Within r²SCAN, KCoIrS3 [P21/m, No. 11] is found to have an effective hole mass mh parallel to [101] of 3.4 m_e, an effective mass of holes in the b direction of 5.6 m_e and an effective hole mass 8° away from the [10−1] direction of 15 m_e.
Within r²SCAN, Sr4CaAg [C2/c, No. 15] is found to have a Vzz(Ca) of 0.49 ×10²¹ V/m², a ηQ(Ca) of 0.83, an abs(CQ) for Ca of 0.481 MHz, a highest NQR transition frequency for Ca of 0.095 MHz, a Vzz(Ag) of 3.65 ×10²¹ V/m² and a ηQ(Ag) of 0.83.
Within r²SCAN, ZnIn2SnF6 [R-3, No. 148] is found to have an abs(CQ) for In of 294 MHz, a highest NQR transition frequency for In of 49.0 MHz, a Vzz(Sn) of -15.6 ×10²¹ V/m², a ηQ(Sn) of 0.00, a Vzz(F) of -4.72 ×10²¹ V/m² and a ηQ(F) of 0.95.
Within r2SCAN+U shifted to the HSE06 gap, Cs3FeF6 [Fm-3m] is found to have a static index of refraction (electronic only) of 1.52, a clamped-ion dielectric permittivity ε(∞) of 2.30, an index of refraction n for 589 nm light of 1.53, an Abbe number of 64, an optical absorption edge at 1 μm⁻¹ (direct transitions only) of 6.36 eV and a calculated absorption threshold measured from the band-gap energy of 1.02 eV.